Compound  Space group  Case  Functional  Remark  Result  measured
atomic In incorporated interstitially in silicon-rich a-SiN:H ([H] = 13 at.%)  -  mean over the most stable site of each cell  r²SCAN+rVV10 on r²SCAN geometries  not checked against measurements; the glass is a bond-switching model; charge or spin leaves the guest in some cells  charge-state transition level (1+/0) referenced to the VBM 1.73 eV  -
hafnium zirconate  P21  F_O, ordered alloy, substitution at a 2a site surrounded by 2 zirconium, 1 hafnium and 1 oxygen atoms, on average 2.21 Å away  HSE  a charge may not be stable; the carriers may be the host's own; the host's gap may be too narrow; this method missed its lab check  charge-state transition level (0/1−) referenced to the VBM 5.40 eV; charge-state transition level (0/1−) under the CBM 0.35 eV  -
beta-trisilicon tetranitride  P63/m  Au_Si, overall spin moment 1 μB when the defect charge is -2, 0 μB when it is -3  HSE  -  charge-state transition level (2−/3−) referenced to the VBM 3.39 eV; charge-state transition level (2−/3−) under the CBM 2.38 eV  -
B3 aluminum monophosphide  -  Ti_i  G₀W₀@r²SCAN + r²SCAN relaxation energies  a lower state may be missing; less sure for a partly filled d or f shell; a charge may not be stable; an unsure finite-size correction; not converged with the cell's size; not checked against measurements  charge-state transition level (4+/3+) referenced to the VBM 0.30 eV  -
2H-molybdenum(IV) telluride  P63/mmc  Ru_Mo  HSE  less sure for a partly filled d or f shell  charge-state transition level (1+/0) referenced to the VBM 0.41 eV; charge-state transition level (1+/0) under the CBM 0.80 eV  -
argutite (germanium oxide)  -  Zn_Ge, lowest-energy structure taken separately for each charge  HSEsol  not checked against measurements  charge-state transition level (0/1−) referenced to the VBM 0.24 eV; ∂(ε(0/-1) − E_VBM)/∂P -16 meV/GPa; shift per unit pressure of the (0/-1) trap depth measured from the conduction band edge, E_C − E_T 67 meV/GPa  -
sapphire (aluminium oxide)  -  O_i, lowest-energy structure taken separately for each charge  DD-r²SCAN  not checked against measurements  charge-state transition level (0/2−) referenced to the VBM 5.37 eV; ∂(ε(0/-2) − E_VBM)/∂P 12 meV/GPa; shift per unit pressure of the (0/-2) trap depth measured from the conduction band edge, E_C − E_T 39 meV/GPa  -
ferroelectric lithium metaniobate  -  Ru_i  r²SCAN with HSE06 band edges  a lower state may be missing; less sure for a partly filled d or f shell; a charge may not be stable; the host's gap is unsure; the guest may have taken a host atom's site  charge-state transition level (3+/2+) referenced to the VBM 2.82 eV; charge-state transition level (3+/2+) under the CBM 2.21 eV  -
aluminium nitride  -  Mo_i  r²SCAN with HSE06 band edges  a lower state may be missing; less sure for a partly filled d or f shell; an unsure finite-size correction; the host's gap may be too narrow  charge-state transition level (3+/2+) referenced to the VBM 1.87 eV; charge-state transition level (3+/2+) under the CBM 3.72 eV; charge-state transition level (2+/1+) referenced to the VBM 2.81 eV; charge-state transition level (2+/1+) under the CBM 2.78 eV  -
Mo-substitutional Ge in freestanding ML 2H-MoS2  -  -  r²SCAN+rVV10+SOC  such values missed their lab check  charge-state transition level (1+/0) referenced to the VBM 0.05 eV; charge-state transition level (1+/0) under the CBM 1.68 eV; position of the +1/0 defect transition level relative to E_vac -6.07 eV; charge-state transition level (0/1−) referenced to the VBM 0.90 eV; charge-state transition level (0/1−) under the CBM 0.83 eV; position of the 0/-1 defect transition level relative to E_vac -5.23 eV  -
elemental silicon  -  Zn_i  G₀W₀@r²SCAN + r²SCAN relaxation energies  a lower state may be missing; a charge may not be stable; not converged with the cell's size; not checked against measurements  charge-state transition level (2+/1+) referenced to the VBM 0.36 eV  -
tritantalum pentanitride  Cmcm  O_i  r²SCAN with HSE06 band edges  a lower state may be missing  charge-state transition level (0/2−) referenced to the VBM 1.64 eV; charge-state transition level (0/2−) under the CBM 0.64 eV  -
indium gallium zinc oxide  P2/m  V_O-Al_Ga complex, cation-ordered structure, O site coordinated by 2 Ga + 2 Zn, average distance 1.99 Å, total magnetic moment 1 μB for q = +1 and 0 μB for q = 0, metastable configuration for q = +1  HSE  one charge is never the lowest (negative U); the pair isn't bound at some charges  charge-state transition level (1+/0) referenced to the VBM 2.17 eV; charge-state transition level (1+/0) under the CBM 0.85 eV  -
3C-carborundum  -  P_C  r²SCAN with HSE06 band edges + a hydrogenic model with r²SCAN's band mass  this method missed its lab check  charge-state transition level (1+/0) referenced to the VBM 2.19 eV; charge-state transition level (1+/0) under the CBM 0.04 eV  SiC (6H, P63mc): defect level below the conduction band 80 meV (for P, donor, hexagonal site), defect level below the conduction band 0.135 eV (for P, donor)
C adatom on free-standing phosphorene  -  -  r²SCAN+rVV10  the same atoms are lower as another defect; such values missed their lab check  charge-state transition level (1+/0) referenced to the VBM -0.27 eV; charge-state transition level (1+/0) under the CBM 1.31 eV; position of the +1/0 defect transition level relative to E_vac -5.47 eV; charge-state transition level (0/1−) referenced to the VBM 0.80 eV; charge-state transition level (0/1−) under the CBM 0.23 eV; position of the 0/-1 defect transition level relative to E_vac -4.40 eV  -
wurtzite CdS  P63mc  interstitial Ru  DD-RSH-CAM  a lower state may be missing; less sure for a partly filled d or f shell; this method missed its lab check  charge-state transition level (3+/2+) referenced to the VBM 0.34 eV; charge-state transition level (3+/2+) under the CBM 2.47 eV; charge-state transition level (2+/1+) referenced to the VBM 1.22 eV; charge-state transition level (2+/1+) under the CBM 1.59 eV; charge-state transition level (1+/0) referenced to the VBM 2.75 eV; charge-state transition level (1+/0) under the CBM 0.06 eV  -
excess Ru atom in non-crystalline Ga2O3  -  mean over the most stable site of each cell  r²SCAN+rVV10 on r²SCAN geometries  not checked against measurements; a learned potential made the glass; charge or spin leaves the guest in some cells; an electronic state is unsure  charge-state transition level (3+/2+) referenced to the VBM 1.88 eV  -
InAl7N8  Cm  Co_In, ordered phase of the alloy  HSE  less sure for a partly filled d or f shell; the host's gap may be too narrow; this method missed its lab check  charge-state transition level (1+/0) referenced to the VBM 0.51 eV; charge-state transition level (1+/0) under the CBM 4.04 eV; charge-state transition level (0/1−) referenced to the VBM 2.08 eV; charge-state transition level (0/1−) under the CBM 2.47 eV  -
α-arsenic(III) telluride  C2/m  Si_i  DD-RSH-CAM  a lower state may be missing; the guest may have taken a host atom's site; spin-orbit coupling matters here, and is left out; this method missed its lab check  charge-state transition level (2+/0) referenced to the VBM 0.35 eV; charge-state transition level (2+/0) under the CBM 0.26 eV  -
excess Ru atom in non-crystalline AlN  -  mean over the most stable site of each cell  r²SCAN+rVV10 on r²SCAN geometries  not checked against measurements; a learned potential made the glass; charge or spin leaves the guest in some cells; inside a band  charge-state transition level (4+/3+) referenced to the VBM -0.42 eV; charge-state transition level (3+/2+) referenced to the VBM -0.06 eV  -
alpha-quartz silicon(IV) oxide  -  Se_O, total spin moment of 1 μB in the -1 charge state and 0 μB in the -2 charge state, with a metastable structure in the -2 charge state  r²SCAN  one charge is never the lowest (negative U); it has rearranged away from the named sites; one charge would lose its carrier to a band; this method missed its lab check  charge-state transition level (1−/2−) referenced to the VBM 6.70 eV; charge-state transition level (1−/2−) under the CBM -0.09 eV  -
polar orthorhombic hafnium dioxide  Pca21  F_O, O site in a shell of 3 Hf, mean radius 2.10 Å, charge states +1 and 0 with net moments of 0 μB and 1 μB respectively  HSE  one charge is never the lowest (negative U); the host itself traps this carrier about as well  charge-state transition level (1+/0) referenced to the VBM 5.65 eV; charge-state transition level (1+/0) under the CBM 0.44 eV  -
Se-substitutional Ti in freestanding ML 2H-MoSe2  -  -  HSE  such values missed their lab check  charge-state transition level (1+/0) referenced to the VBM 0.28 eV; charge-state transition level (1+/0) under the CBM 1.69 eV; position of the +1/0 defect transition level relative to E_vac -5.44 eV  -
Al_ad on free-standing monolayer PdSe2 (pentagonal)  -  -  r²SCAN+rVV10  such values missed their lab check  charge-state transition level (1+/0) referenced to the VBM 0.47 eV; charge-state transition level (1+/0) under the CBM 1.14 eV; position of the +1/0 defect transition level relative to E_vac -5.14 eV; charge-state transition level (0/1−) referenced to the VBM 1.10 eV; charge-state transition level (0/1−) under the CBM 0.51 eV; position of the 0/-1 defect transition level relative to E_vac -4.51 eV  -